At the r²SCAN level, the Σ5 (310)[001] symmetric tilt coincidence-site-lattice boundary in CsCl-type RhAl with Zn occupying the Rh site (areal solute density 1/0.84 nm⁻²) (remark: not checked against measurements) shows a segregation energy at the most stable site, relative to a substitutional site in bulk RhAl (negative = favorable segregation) of -1.63 eV.